First-principles data

Compound	Symmetry	Case	Method	Remark	Result
Y₂FeZnC	P4/mmm, no. 123	+3.6% uniaxial deformation along [110]	optB86b-vdW	-	N(E) within ~0.2 eV of EF 0.442 states/eV per atom; strain energy per atom 7.408 meV/atom; uniaxial tensile stress (negative in compression) 3.812 GPa
Fr2PI4Br	I4mm	-	PBE0	-	Debye temperature derived from elastic moduli 81.19 K
cadmium aluminum sulfide	R3̄m, no. 166	-	r2SCAN+rVV10	doubtful: it includes the strain energy of another functional's geometry	ΔHf -1.1 eV atom⁻¹
B4N3P	Cm	-1.5% biaxial strain in the (001) plane, other dimensions held	evGW0@r2SCAN	-	calculated min. direct gap 2.086 eV
Y₆NbSe₁₂	R3̄, no. 148	-	r²SCAN	-	volume 27 Å³ per atom
CsZn₄P₂As	P4/mmm, no. 123	-	MACE-MPA-0 (machine-learned potential)	-	elastic stiffness c44 14.34 GPa; isotropic Poisson ratio (VRH) 0.280; polycrystalline longitudinal elastic wave velocity vl 3.288 km/s; isotropic aggregate VS 1.818 km/s; Debye temperature derived from elastic moduli 212.2 K
Rb₂YGaBr₆	R3̄, no. 148	-	vdW-DF3-opt1	without LO-TO splitting	highest-frequency Γ mode without LO–TO splitting 188 1/cm
Hg₃Ag	Cmmm, no. 65	-	HSE	-	ΔHf 0.0 eV atom⁻¹